Calculated properties

Task: estimate the r²SCAN result for B on C's site next to F on C's site in 4H-SiC (space group P63mc) (4H polytype, charge 0, on the C site with 4 Si at 1.89 Å).
Answer: Si Bader charge (one atom, 1.7 Å from the defect center) 1.88 e, q<sub>Bader</sub>(Si) averaged over 2 atoms 2.3 Å from the defect center 2.55 e, q<sub>Bader</sub>(Si) averaged over 2 atoms 2.4 Å from the defect center 2.79 e, q<sub>Bader</sub>(C) averaged over 2 atoms 2.4 Å from the defect center -2.75 e, Si Bader charge (one atom, 2.9 Å from the defect center) 2.74 e and C Bader charge (one atom, 3.1 Å from the defect center) -2.74 e

Task: estimate the r²SCAN on r²SCAN+rVV10 geometries result for a Si atom (in I3Si; bonded to 3 I, and to O of the surface) of reacted SiI4 (split into I3Si (on Al and O) and I (on Al)) on bare α-Al2O3(0001) (coverage 0.73 per nm²) (remark: other products may be lower).
Answer: Bader atomic charge q(Si) in the electronic ground state 2.30 e, q<sub>Bader</sub>(Si) with the core hole (hole charge included) 1.31 e and Bader electrons gained by the adsorbate upon core-hole creation (overestimates the charge transfer) 0.32

Task: estimate the r²SCAN on r²SCAN+rVV10 geometries result for a surface Si atom (bonded to 3 Co and 2 Si, and to N of the adsorbate; level with the adsorbate-free surface's top heavy atom) beside reacted trisilylamine (split into H7NSi3 (on Co and Si), H (on Co) and H (on Co and Si)) on adsorbate-free CoSi<sub>2</sub>(111) cut to expose an intact Si-Co-Si sandwich layer (areal coverage of 0.91 per square nanometer) (remark: other products may be lower).
Answer: Bader atomic charge q(Si) in the electronic ground state 1.09 e and q<sub>Bader</sub>(Si) with the core hole (hole charge included) 0.13 e

Q: What does r²SCAN on r²SCAN+rVV10 geometries give for a surface Si atom (bonded to 3 Si, and to O and Ru of the adsorbate; 1.2 Å below the adsorbate-free surface's top heavy atom) beside reacted RuO4 (split into O2Ru (on Si) and 2 × O (on Si)) on H-terminated Si(100)-(2×1) (one H per dimer atom) (areal coverage of 0.85 per square nanometer) (remark: other products may be lower)?
A: The Bader atomic charge q(Si) in the electronic ground state is 0.84 e and the q<sub>Bader</sub>(Si) with the core hole (hole charge included) is -0.34 e.

Q: What does r²SCAN on r²SCAN+rVV10 geometries give for a surface Si atom (bonded to 4 Ni and Si, and to Br of the adsorbate; 0.1 Å above the adsorbate-free surface's top heavy atom) beside adsorbed atomic Br on bare, unpassivated NiSi(010) (space group No. 62, Pnma setting, b shortest) (areal coverage of 0.89 per square nanometer) (remark: the thin slab distorts; the surface is metastable, as it has a lower form)?
A: The Bader atomic charge q(Si) in the electronic ground state is 0.78 e and the q<sub>Bader</sub>(Si) with the core hole (hole charge included) is -0.08 e.

Q: What does r²SCAN on r²SCAN+rVV10 geometries give for a surface Si atom (bonded to F and 3 O, and to N of the adsorbate; 1.2 Å below the adsorbate-free surface's top heavy atom) beside intact adsorbed pyridine on α-cristobalite SiO<sub>2</sub>(101) at a surface fluorine coverage of 4.9 nm⁻² (areal coverage of 0.61 per square nanometer)?
A: The Bader atomic charge q(Si) in the electronic ground state is 3.24 e and the q<sub>Bader</sub>(Si) with the core hole (hole charge included) is 3.43 e.

Q: What does r²SCAN on r²SCAN+rVV10 geometries give for a Si atom (in H7NSi3; bonded to 2 H and N, and to Ni of the surface) of reacted trisilylamine (split into H7NSi3 (on Al and Ni) and 2 × H (on Ni)) on clean NiAl(110) slab (areal coverage of 1.08 per square nanometer) (remark: other products may be lower)?
A: The Bader atomic charge q(Si) in the electronic ground state is 1.93 e, the q<sub>Bader</sub>(Si) with the core hole (hole charge included) is 1.17 e and the Bader electrons gained by the adsorbate upon core-hole creation (overestimates the charge transfer) is 1.03.

Q: What does r²SCAN on r²SCAN+rVV10 geometries give for a surface Si atom (bonded to 3 N, and to Cl of the adsorbate; 0.1 Å below the adsorbate-free surface's top heavy atom; one of 3 alike) beside the adsorbed product of the step HfCl3* → HfCl2* + Cl* (earlier: HfCl4 dissociates at its bond to Cl) on clean β-Si<sub>3</sub>N<sub>4</sub>(0001) slab (areal coverage of 0.67 per square nanometer) (remark: the surface is metastable, as it has a lower form; the product may have lower forms)?
A: The Bader atomic charge q(Si) in the electronic ground state is 3.03 e, the q<sub>Bader</sub>(Si) with the core hole (hole charge included) is 2.83 e and the difference between the highest and lowest initial-state Si 2p3/2 shifts of like atoms is 0.28 eV.

Task: estimate the r²SCAN result for the carbon-silicon pair (CGe–SiGe) in Ge (germanium) (at the measured lattice, charge 0, atom: Si with 1 C at 1.98 Å and 3 Ge at 2.46 Å, part of the defect).
Answer: ground-state q<sub>Bader</sub>(Si) 0.89 e

Task: estimate the r²SCAN on r²SCAN+rVV10 geometries result for a Si atom (in SiH2; bonded to 2 H, and to 2 O of the surface) of reacted SiH2I2 (split into SiH2 (on O) and 2 × I (on Mo)) on Mo(110) surface with a 1/2 ML (2×1) oxygen overlayer in threefold sites (areal coverage of 0.89 per square nanometer) (remark: other products may be lower).
Answer: Bader atomic charge q(Si) in the electronic ground state 2.88 e, q<sub>Bader</sub>(Si) with the core hole (hole charge included) 2.47 e and Bader electrons gained by the adsorbate upon core-hole creation (overestimates the charge transfer) 0.78

Q: What does r²SCAN give for Si on Al's site at the antiphase boundary on (110) in RhAl (space group Pm-3m) (with a shift of 1/2[1-11], after sliding sideways from the ideal structure)?
A: The Bader charge of Si at the site nearest the fault plane is 0.56 e, the d<sub>min</sub>(Si–X) at the site nearest the fault plane, X = any neighboring atom is 2.484 Å, the silicon Bader net charge away from the fault (bulk-like site) is 0.71 e, the Si nearest-neighbour distance far from the fault plane is 2.528 Å and the relaxation volume at a bulk-like site far from the fault plane is -1.2 Å3.

Task: estimate the r²SCAN on r²SCAN+rVV10 geometries result for a Si atom (bonded to 2 H, and to 2 Cu of the surface) of intact adsorbed SiH2I2 on bare Cu(111) (coverage 1.14 per nm²) (remark: partly dissociated, with a bond stretched by over 18%; at best metastable, as a reacted form is lower).
Answer: Bader atomic charge q(Si) in the electronic ground state 1.53 e, q<sub>Bader</sub>(Si) with the core hole (hole charge included) 0.71 e and Bader electrons gained by the adsorbate upon core-hole creation (overestimates the charge transfer) 1.07

Q: What does r²SCAN on r²SCAN+rVV10 geometries give for a Si atom (in C3H9Si; bonded to 3 C, and to O of the surface) of the adsorbed product of the step O-H* + SiMe3(NMe2) → O-SiMe3* + HNMe2 on (110) surface of GaAs with one OH group bound to each outermost gallium atom and one hydrogen atom to each outermost arsenic atom (areal coverage of 0.74 per square nanometer) (remark: the surface is metastable, as it has a lower form; the product may have lower forms)?
A: The Bader atomic charge q(Si) in the electronic ground state is 2.92 e, the q<sub>Bader</sub>(Si) with the core hole (hole charge included) is 2.25 e and the Bader electrons gained by the adsorbate upon core-hole creation (overestimates the charge transfer) is 0.24.

Task: estimate the r²SCAN result for oxygen-site nitrogen (NO) in hafnon (hafnium silicate) (charge state -1).
Answer: Si Bader charge (one atom, 1.6 Å from the defect center) 3.14 e, Hf Bader charge (one atom, 2.0 Å from the defect center) 2.66 e, Hf Bader charge (one atom, 2.1 Å from the defect center) 2.68 e, q<sub>Bader</sub>(O) averaged over 2 atoms 2.5 Å from the defect center -1.48 e, q<sub>Bader</sub>(O) averaged over 2 atoms 2.8 Å from the defect center -1.47 e and q<sub>Bader</sub>(O) averaged over 4 atoms 2.9 Å from the defect center -1.48 e

Task: estimate the r²SCAN on r²SCAN+rVV10 geometries result for a surface Si atom (bonded to 4 Ti and 3 Si, and to Ga of the adsorbate; level with the adsorbate-free surface's top heavy atom) beside reacted GaMe3 (split into C2H6Ga (on Si and Ti) and CH3 (on Si and Ti)) on bare C54-phase TiSi<sub>2</sub>(001) (areal coverage of 0.64 per square nanometer) (remark: the thin slab distorts; the surface is metastable, as it has a lower form; other products may be lower).
Answer: Bader atomic charge q(Si) in the electronic ground state -0.59 e and q<sub>Bader</sub>(Si) with the core hole (hole charge included) -1.13 e

Task: estimate the r²SCAN result for amorphous Ti<sub>38</sub>B<sub>25</sub>N<sub>37</sub> with one Ti atom replaced by Si (mean value over the sites sampled) (remark: a learned potential made the glass).
Answer: Bader charge on the Si atom 2.38 e, atoms-in-molecules (AIM) volume of Si 6.2 Å3, magnetic moment of Si 0.0 μ_B and shortest interatomic distance from Si 1.79 Å

Q: What does r²SCAN on r²SCAN+rVV10 geometries give for a Si atom (in ClSi; bonded to Cl, and to 2 Ru of the surface) of reacted Si2Cl6 (split into Cl3Si2 (on Ru) and 3 × Cl (on Al and Ru)) on clean RuAl(110) slab (areal coverage of 1.00 per square nanometer) (remark: other products may be lower)?
A: The Bader atomic charge q(Si) in the electronic ground state is 1.32 e, the q<sub>Bader</sub>(Si) with the core hole (hole charge included) is 0.29 e and the Bader electrons gained by the adsorbate upon core-hole creation (overestimates the charge transfer) is 1.76.

Q: What does r²SCAN on r²SCAN+rVV10 geometries give for a surface Si atom (bonded to Si and 2 Ge, and to Hf of the adsorbate; 0.1 Å above the adsorbate-free surface's top heavy atom) beside the adsorbed product of the step Si-H* + Hf(NMe2)4 → Si-Hf(NMe2)3* + HNMe2 on Si<sub>0.5</sub>Ge<sub>0.5</sub>(100)(2×1) surface with one hydrogen atom bonded to each end of every dimer (areal coverage of 0.82 per square nanometer) (remark: one random arrangement of the alloy; the product may have lower forms)?
A: The Bader atomic charge q(Si) in the electronic ground state is -0.11 e and the q<sub>Bader</sub>(Si) with the core hole (hole charge included) is -0.97 e.

Task: estimate the r²SCAN on r²SCAN+rVV10 geometries result for a Si atom (in C3H9Si; bonded to 3 C, and to O of the surface) of the adsorbed product of the step SiMe3(NMe2) → SiMe3* + NMe2* on La<sub>2</sub>O<sub>3</sub>(0001) (hexagonal phase, clean surface) (areal coverage of 0.83 per square nanometer) (remark: the product may have lower forms).
Answer: Bader atomic charge q(Si) in the electronic ground state 2.90 e

Task: estimate the r²SCAN result for the oxygen-vacancy pair (ON–VN) in Si<sub>2</sub>N<sub>2</sub>O (disilicon dinitride oxide) (space group Cmc2<sub>1</sub>) (charge -2, atom: Si with 1 O at 1.67 Å, 2 N at 1.75 to 1.81 Å and 1 Si at 2.36 Å, 2.7 Å from the defect) (remark: the vacancy's electrons may be shared out unevenly).
Answer: ground-state q<sub>Bader</sub>(Si) 1.83 e and Δq<sub>Bader</sub>(Si) relative to the pristine bulk -1.30 e